First-principles data

Crystal & Space group & Case & Method & ²⁷Al quadrupolar coupling constant [MHz] & Voronoi spin population of the atom [electrons] \\
\hline
wurtzite aluminium nitride & P6$_3$mc & Sc–vacancy complex (Sc$_\text{Al}$–V$_\text{N}$), charge -1, spin 1, about Cs symmetry, nucleus: Al with 4 N at 1.86 to 1.93 Å, 3.05 Å from the atom with the most spin & DD-PBE0 on HSE06 geometries & 3.68 & 0.048 \\